DFT results

Task: estimate the HSE06 result for ZrAg2Tl2S4 (C2/m).
Answer: calculated smallest direct band-gap energy E_g,dir 1.52 eV, bandgap calculated with spin–orbit coupling (SOC) 1.44 eV and calculated lowest direct bandgap including spin-orbit interaction 1.52 eV

Task: estimate the HSE06 result for Ra2MgB6O12 (R-3).
Answer: calculated smallest direct band-gap energy E_g,dir 7.10 eV, bandgap calculated with spin–orbit coupling (SOC) 6.80 eV and calculated lowest direct bandgap including spin-orbit interaction 7.08 eV

Q: What does HSE06 give for Li2Ge2O5 (Ccc2)?
A: The calculated smallest direct band-gap energy E_g,dir is 5.48 eV and the bandgap calculated with spin–orbit coupling (SOC) is 5.33 eV.

Task: estimate the HSE06 result for C12H12Cl2CuN8O8 (C2/m).
Answer: calculated smallest direct band-gap energy E_g,dir 2.91 eV